Calculated properties

Within r2SCAN+rVV10, a single Cr adatom on bare NiSi(010), in the setting Pnma, whose b is the shortest axis (remark: the thin slab distorts; the surface is metastable, as it has a lower form) is found to have a distance to the nearest Si atom (at the easiest hop's saddle) of 2.41 Å, a height above the clean surface's outermost atom (at the easiest hop's saddle) of 1.60 Å, a Bader charge (at the easiest hop's saddle) of 0.57 e and a magnitude of its Hirshfeld spin moment (at the easiest hop's saddle) of 4.28 μB.